First-principles data

When Ti(Zn) in indium gallium zinc oxide (space group R3m, rhombohedral) (ordered structure, +2 charge state, defect concentration 1×10²⁰ cm⁻³, 300 K, RTA, electron-phonon scattering neglected) is calculated with r²SCAN + T-matrix and Boltzmann transport (remark: this method missed its lab check on dopants that give free carriers; the defect's scattering is probably a little low; the real, disordered material conducts heat much less well), the frequency up to which the spectral thermal conductivity integrates to 50% of κ_lat is 1.5 THz and the mean free path below which phonons carry 50% of the heat is 230 nm.
We ran r²SCAN on Li(Al) in nickel monoaluminide (space group Pm-3m, cubic) (remark: not checked against measurements) and found that its defect formation energy of dissolved Li, chemical potentials fixed by bulk Li and bulk Al is 1.12 eV.
When a surface Ru atom (bonded to 9 Ru, and to N of the adsorbate; 0.1 Å above the adsorbate-free surface's top heavy atom; one of 2 alike) beside the adsorbed product of the step Hf(NMe2)4 → Hf(NMe2)3* + NMe2* on bare Ru(0001) (coverage 0.99 per nm²) is calculated with RPBE ΔSCF on r²SCAN+rVV10 geometries (remark: its lab check passed, but had no case like this; the product may have lower forms), the Ru 3d5/2 binding energy (referenced to the Fermi level, calibrated to one measured line) is 279.77 eV and the ruthenium 3d5/2 core-electron binding energy shift (ΔCEBE) from the same level in the substrate is -0.23 eV.
When the reaction La* + 3 F* + 2 H(Me2amd)(g) → La vacancy + LaF(Me2amd)2(g) + 2 HF(g) (Me2amd = N,N'-dimethylacetamidinate) at a top La atom (originally bonded to 9 F) on LaF3(0001) (surface area of 1.33 nm² per cell) is calculated with rev-vdW-DF2//r²SCAN+rVV10 (remark: r2SCAN+rVV10 missed its lab check on which materials etch), the overall reaction energy per atom removed is 6.36 eV.
When the reaction RuCp2 → C10H9Ru* + H* (by C-H scission, on the surface's metal atoms; RuCp2 = bis(cyclopentadienyl)ruthenium) at a full inhibitor layer of trimethoxy(propyl)silane (bound by Si(nPr)(OMe)3 → SiC5H13O2* + CH3O*; 1.7 per nm²), less one molecule per cell, on clean (100)-oriented TiN surface (10 Pa gas pressure, 1.78 nm² cell) is calculated with transition-state theory on r²SCAN+rVV10 (remark: not checked against measurements; assumes that the H is carried off; from a constrained structure, not a true saddle; other bonds change too; with estimated vibrations), the log10(net TOF / s⁻¹) at 150 °C, without competing reactions is 3.5, the log10(net TOF / s⁻¹) at 250 °C, without competing reactions is 3.0 and the log10(net TOF / s⁻¹) at 350 °C, without competing reactions is 2.6.
When the reaction OH* + HCOOH → O2CH* + H2O on methyl-terminated amorphous SiO2 with residual OH (2.8 Si-CH3 and 1.4 OH per nm²), a model of SiOCH (A = 1.45 nm² per cell) is calculated with r²SCAN+rVV10 (remark: one patch of a glass that a learned potential made; the saddle covers only part of the step; the slab may have a lower form), the Bader charge of the reacting Si atom at the transition state is 3.36 e and the Bader charge of the reacting H atom at the transition state is 0.65 e.
When bare monoclinic HfO2(001) is calculated with r²SCAN+rVV10 (remark: the surface is metastable, as it has a lower form; a thin slab's edges, which may be those of its other face), the VBM energy with respect to the vacuum level is -7.39 eV and the CBM energy relative to vacuum is -3.16 eV.
We ran optB88-vdW//rev-vdW-DF2 on the reaction Cu(hfac)(vtms)* → Cu(hfac)* + vtms* on Al-terminated θ-CuAl2(001) (hfac: hexafluoroacetylacetonate, vtms: vinyltrimethylsilane, SiC5H12) (remark: the same calculation in rev-vdW-DF2 missed its lab check; it probably has a faster way to split; only an estimate, as no saddle converged) and found that its activation energy from the adsorbed reactant is 0.99 eV and its apparent activation energy relative to the gas-phase reactant is -2.69 eV.
When an N atom (bonded to 1 H at 1.00 Å and 3 Ga at 1.95 to 1.96 Å; bonded to the added H; 1.2 Å into the GaN from the interface at the N face (000-1) of GaN) at interstitial H (charge +1; 0.2 Å into the GaN from the interface at the N face (000-1) of GaN) in a stack of epitaxial Al0.25Ga0.75N constrained to the in-plane lattice of its GaN(0001) substrate is calculated with PBEsol ΔSCF on HSE06 geometries (remark: atoms' shifts narrowly missed their lab check; one small model of the interface; the alloy is an ordered stand-in), the N 1s chemical shift relative to the same atom in the absence of the defect is 1.09 eV, the N 1s core-level shift in the initial-state approximation, with respect to the same atom in the absence of the defect is 0.71 eV and the final-state contribution to the N 1s core-level shift relative to the same atom without the defect is 0.38 eV.
When a free-standing (01-12)-cut membrane of corundum-structured Al2O3 (R-3c) comprising 6 cationic layers (pristine surface, indexed using lattice parameters 4.8, 4.8 and 13.0 Å) is calculated with r²SCAN+rVV10 (remark: not checked against measurements; the k-mesh can miss a band edge), the electron affinity from the bulk CBM, averaged over both surfaces is 0.04 eV.
We ran HSE06 at r²SCAN's lattice on the (N(i)–C(i)) defect complex in c-silicon (charge 0, Cs symmetry, local vibrational mode: the highest of 6, shared by the defect's N and C) and found that its harmonic wavenumber for a supercell of 64 lattice sites with single-k-point sampling is 1113 cm^-1.
We ran PBEsol ΔSCF on r²SCAN+rVV10 geometries on a C atom (bonded to H and 2 N) of intact adsorbed 1,2,4-triazole on bare W(110) (coverage 0.88 per nm²) (remark: its lab check passed, but had no case like this) and found that its C 1s binding energy (referenced to the Fermi level, calibrated to one measured line) is 285.85 eV.
When a C atom (bonded to 3 H and Ga; one of 2 alike) of intact adsorbed GaMe3 on Mo(110)-(2×1)-O (θ = 1/2, 3-fold hollow sites) (0.89 nm⁻² coverage) is calculated with RPBE ΔSCF on r²SCAN+rVV10 geometries (remark: not checked against measurements; at best metastable, as a reacted form is lower), the C 1s CLS (ref.: C bonded to 3 H and Ga in GaMe3 gas, WF of adsorbate-free surface added) is -1.16 eV.
We ran RPBE//rev-vdW-DF2 on Rh(CH3)(PF3)2* dissociation into Rh(PF3)2* and CH3* on Rh(211) and found that its activation energy from the adsorbed reactant is 0.09 eV.
When gaseous SbCl2(PH3) (name: dichloro(phosphine)antimony) is calculated with ωB97M-V//ωB97X-D3(BJ) (remark: not checked against measurements), the adiabatic ionization potential is 6.85 eV.
We ran HSE on Li (space group Im-3m) (r2SCAN structure) and found that its ρ₀λ product (constant mean free path approximation) is 9.67 ×10⁻¹⁶ Ω m².
When wurtzite-structure Al0.67Sc0.33N containing 2.08 at.% zinc and 2.08 at.% hafnium relative to total cations (zero stress, one Al30Sc16HfZnN48 special quasirandom structure (SQS), single-domain) is calculated with DFT-LDA (remark: the same calculation in r2SCAN+rVV10 missed its lab check), the 33 component of the piezoelectric strain tensor d is 37.9 pm/V, the 31 component of the piezoelectric strain tensor d is -13.3 pm/V, the 15 component of the piezoelectric strain tensor d is -2.5 pm/V and the d33,f (clamped film, along c) is 16.74 pm/V.
We ran optB86b-vdW on r²SCAN geometries on W(i) in divanadium nitride (space group P-31m, trigonal) (remark: not checked against measurements; it pushes an atom of V off its site) and found that its dissolution energy of W, referenced to bulk W is 6.12 eV.
We ran RPBE//rev-vdW-DF2 on the reaction Ti(N(CH3)2)* → Ti* + N(CH3)2* on Si/Ti-terminated C54-TiSi2(131) (axes a < b < c) and found that its activation energy from the adsorbed reactant is 1.13 eV.
We ran r²SCAN on slip by 1/3[-12-10] on (10-10) in BeO (space group P63mc) (between atomic planes 0.78 Å apart, between its closer planes) (remark: not checked against measurements) and found that its unstable SFE with out-of-plane relaxation only is 2944 mJ/m², its normalised shear displacement at the peak of the γ-line, out-of-plane relaxation only is 0.5 and its τ_max (relaxed only along the normal) is 46.61 GPa.
We ran HSE06 (partly with r²SCAN force constants) + T-matrix and Boltzmann transport on Cu(i) in 4H-silicon carbide (4H polytype, +1 charge state, defect concentration 1×10²⁰ cm⁻³, free-carrier scattering neglected, RTA at 300 K) (remark: the same calculation in r2SCAN missed its lab check on dopants that give free carriers; the defect's scattering is probably a little low; from a small supercell, whose images affect the defect strongly) and found that its frequency up to which the spectral thermal conductivity integrates to 50% of κ_lat is 2.6 THz and its mean free path below which phonons carry 50% of the heat is 1600 nm.
When an unsupported (112) thin film of I41/amd anatase TiO2 with a thickness of 6 metal-atom layers (surface oxygen replaced by chlorine (2 Cl per O), 1 O exchanged per side per 29 Å²) is calculated with one-shot HSE06 on r²SCAN+rVV10 orbitals and geometries (remark: not checked against measurements), the specific surface energy (mean of both faces, relative to the crystal and free HCl and H2O at 0 K) is 0.5 J m⁻², the ΔE_rxn per O exchanged for 2 Cl (clean-slab reference, HCl consumed, H2O formed, negative if favored) is -0.590 eV and the IE shift vs. bare film (from bulk Ev, avg. of both faces) is 0.64 eV.
When the gas-phase dissociative electron attachment e⁻ + MeCHO → CH2CHO + H⁻ (parent molecule: acetaldehyde) is calculated with PBE0-D3(BJ)//ωB97X-D3(BJ) (remark: not checked against measurements), the thermochemical threshold Eth(0 K) is 3.30 eV.
When an O atom (neighbours Ga at 1.79 Å (which has 3 O), Zn at 2.01 Å (4 O), In at 2.16 Å (6 O); 3.21 Å from the defect) at an O vacancy (charge +1; the missing O was bonded to 2 In, 1 Ga and 1 Zn; nearest metals Ga at 2.1 Å, In at 2.2 Å, In at 2.5 Å, Zn at 2.5 Å and In at 3.5 Å) in a-In–Ga–Zn–O with cation ratio In:Ga:Zn = 5:1:3 is calculated with HSE06 on r²SCAN geometries (remark: not checked against measurements; a learned potential made the glass; the structure isn't a minimum in HSE06; it may ionize in a larger cell; this form is never the stable one in HSE06), the ¹⁷O isotropic hyperfine coupling constant is -30.6 MHz, the ¹⁷O HFC tensor principal value of least magnitude is -23.2 MHz, the ¹⁷O hyperfine principal value (intermediate in magnitude) is -23.5 MHz and the largest-magnitude principal value of the ¹⁷O hyperfine tensor is -45.1 MHz.